(111) surface of silicon with one Cl atop every top-layer Si atom, etch step (*Si)2SiCl2 + F2(g) → (*Si)SiCl2F + *SiF (F2 breaking the Si-Si back bond; once the site has reacted with 1 Cl2), cell area 1.15 nm²
functional: r2SCAN+rVV10
remark: a structure isn't fully relaxed; an adsorbed atom starts beneath the surface; includes the strain of a crowded layer
Si-F distance at the transition state (a bond that the reaction forms, shorter of two): 3.23 Å
Si-F distance at the transition state (a bond that the reaction forms, longer of two): 3.68 Å
F–F distance at the saddle point, bond broken by the reaction: 1.49 angstrom
Si–Si distance at the saddle point, bond broken by the reaction: 2.50 angstrom
lower-bound estimate of the imaginary harmonic frequency at the transition state: 176 cm^-1

amorphous SiO₂ (4.1 OH/nm²), etch step (*O)3Si(OH) + COF2(g) → (*O)3SiF + COF(OH)(g) (COF2 replacing OH), at one SiO₄ unit with initial-state Si–O distances of 1.59, 1.61, 1.64 and 1.65 Å, lateral cell area 1.45 nm²
functional: r2SCAN+rVV10
remark: one patch of a glass that a learned potential made; one site of one small amorphous model; the surface is metastable, as it has a lower form
silicon-fluorine distance in the transition-state geometry, for the bond that forms: 1.93 angstrom
oxygen-carbon distance in the transition-state geometry, for the bond that forms: 1.46 angstrom
F-C separation at the saddle point (bond broken in the reaction): 1.73 angstrom
Si-O separation at the saddle point (bond broken in the reaction): 1.72 angstrom
lower-bound estimate of the imaginary harmonic frequency at the transition state: 218 cm^-1